Compound	Symmetry	Case	Functional	Result
Mo1 O6 Pb3	R-3	-	GGA-PBEsol	elastic Debye temperature 188.2 K
Ba1 F6 Pb2	Immm	-	r²SCAN	lowest optical phonon at the zone centre (negative if imaginary) 42.23 cm⁻¹; mean electronic relative permittivity 2.847; long-wavelength refractive index (mean over directions) 1.687
TiRuNiAl	F-43m	on the lattice of HfRuNiAl	HSE	theoretical band gap 0.0 eV
Hg1 Se1 Te1 Zn1	I2$_1$2$_1$2$_1$	under an applied pressure of 8 GPa	HSE	theoretical smallest direct gap 1.160 eV